An In atom (with a share of the trapped electrons; neighbours O at 2.16, 2.19 and 2.30 Å; nearest metal In at 2.90 Å; 3.25 Å from the defect) at an O vacancy holding one H (charge -1; as H on metal; the missing O was bonded to 2 In and 1 Ga; nearest metals Ga at 1.8 Å, In at 2.2 Å, Zn at 2.7 Å, Ga at 3.0 Å and In at 3.2 Å) in low-density a-InGaZnO₄ model with ρ = 4.75 g·cm⁻³ was studied in DFT-r2SCAN (remark: a learned potential made the glass; it may ionize in a larger cell; metals trap two of the electrons, and in HSE06 such forms are almost never as stable as charge +1), where its additional s electron count in the atom's sphere compared with its defect-free value equals 0.24.
An In atom (with a share of the trapped electrons; neighbours O at 2.08, 2.11 and 2.13 Å; nearest metal Zn at 2.63 Å; 3.43 Å from the defect) at interstitial H (charge -1; as a hydroxyl; nearest metals Zn at 2.3 Å, Zn at 2.3 Å, Zn at 2.5 Å, In at 2.7 Å and In at 3.1 Å) in amorphous 4:2:3 indium-gallium-zinc oxide was studied in DFT-r2SCAN (remark: a learned potential made the glass; it may ionize in a larger cell; metals trap two of the electrons, and in HSE06 such forms are almost never as stable as charge +1), where its additional s electron count in the atom's sphere compared with its defect-free value equals 0.15.